Q: What does DFT (PBE) give for Li2Mn13Ge5 in R3m?
A: The net magnetic moment is 0.25 μB per atom.

Q: What does r2SCAN meta-GGA give for tetragonal Cu2YKO4 in P4/mmm, No. 123?
A: The formation energy is -1.89 eV per atom.